Simulation summary

Compound  Space group  Method  p-type Fermi surface complexity factor Nv*K* from G0W0  G0W0 hole effective mass along the lightest direction [m_0]  Maximum directional hole effective mass (G₀W₀) [m_0]  Assured hole Fermi-surface complexity factor Nv*K* at the G₀W₀ level  Assured hole density-of-states effective mass (G0W0) [m_0]
rock-salt MgO  -  G0W0 from r2SCAN  2.0  2.26  2.26  2.0  3.54
monoclinic Ag₂Ga₂SeS₃  No. 5  G0W0 from r2SCAN  1.3  0.45  1.55  1.3  0.95